At the r2SCAN molecular dynamics level, a recoiling C atom in SiC (F-43m) (bonded to 4 Si, 184-atom cell at 0 K, kicked along [-0.2 -1 -0.57], 29° from pointing at a bonded neighbour, on a line that passes 0.9 Å from the Si atom 1.6 Å ahead, one trajectory after a recoil of 35.7 eV) shows an E_pot(t = 2.35 fs) − E_pot(perfect crystal) of 5.10 eV, an E_pot(t = 3.31 fs) − E_pot(perfect crystal) of 10.34 eV, an E_pot(t = 4.84 fs) − E_pot(perfect crystal) of 16.08 eV, an E_pot(t = 7.31 fs) − E_pot(perfect crystal) of 10.51 eV, an E_pot(t = 10.6 fs) − E_pot(perfect crystal) of 12.46 eV and an E_pot(t = 16.37 fs) − E_pot(perfect crystal) of 22.01 eV.
According to r2SCAN molecular dynamics, the fluorine recoil atom in AlF₃ (176-atom α-AlF₃ supercell at 0 K, knock-on atom bonded to 2 Al, direction [0.7 0.3 -1 0.95], angle to nearest bond 28°, miss distance 0.8 Å at the F atom 5.0 Å ahead, single MD run after a 42.8 eV kick) has an E_pot(t = 2.7 fs) − E_pot(perfect crystal) of 4.48 eV, an E_pot(t = 4.35 fs) − E_pot(perfect crystal) of 13.12 eV, an E_pot(t = 6.13 fs) − E_pot(perfect crystal) of 16.42 eV, an E_pot(t = 9.05 fs) − E_pot(perfect crystal) of 15.77 eV, an E_pot(t = 13.76 fs) − E_pot(perfect crystal) of 18.07 eV and an E_pot(t = 20.8 fs) − E_pot(perfect crystal) of 17.40 eV.